We ran r2SCAN on CuMn7C2 (space group P4/mmm) and found that its total magnetic moment per atom is 1.88 μ_B/atom.
When La2MnSiO6 (space group P-1) is calculated with r2SCAN (remark: not the ground state), the total magnetic moment per atom is 0.50 μ_B/atom.
Measurements on CoFe (CsCl type (B2), Pm-3m) find a saturation moment per atom of 2.35 μB (atomically ordered). We ran WC on CoFe (space group Cmmm) and found that its total magnetic moment per atom is 2.13 μ_B/atom.
We ran r2SCAN on LiCo2O4 (space group Imma) and found that its total magnetic moment per atom is 0.00 μ_B/atom.
We ran PBE on Cr23B2C4 (space group Imm2) and found that its total magnetic moment per atom is 0.00 μ_B/atom.
We ran LDA on Sc3V3Tl2C2 (space group P-4m2) (+0.5% (110) biaxial strain) and found that its total magnetic moment per atom is 0.28 μ_B/atom.
When CrVBi2 (space group P-3m1) is calculated with PBEsol, the total magnetic moment per atom is 1.19 μ_B/atom.
We ran LDA on a nanosheet of CoTiO2Br2 (uniaxial ΔL/L_0 = +1% along the in-plane direction orthogonal to a shortest lattice vector) and found that its total magnetic moment per atom is 0.50 μ_B/atom.
We ran LDA on Ru7Pt (space group Im-3m) and found that its total magnetic moment per atom is 0.00 μ_B/atom.
When ZrVTe8 (space group P422) is calculated with PBEsol, the total magnetic moment per atom is 0.07 μ_B/atom.
We ran r2SCAN on Co2NiSn (space group F-43m) and found that its total magnetic moment per atom is 0.91 μ_B/atom.
We ran PBE on a nanosheet of MnBr2 (biaxially strained in plane by +1.5%) and found that its total magnetic moment per atom is 1.67 μ_B/atom.
When YFe2CoH6 (space group Amm2) (at the lattice parameters of YV2CoH6) is calculated with LDA, the total magnetic moment per atom is 0.36 μ_B/atom.
We ran r2SCAN on AgMnRhF6 (space group P4_2nm) and found that its total magnetic moment per atom is 0.00 μ_B/atom.
We ran PBE+U on ordered K0.5Na0.5MnF3 (space group P2_1/m) and found that its total magnetic moment per atom is 0.00 μ_B/atom.
When CdFe2SiO6 (space group P-3m1) is calculated with PBE, the total magnetic moment per atom is 0.70 μ_B/atom.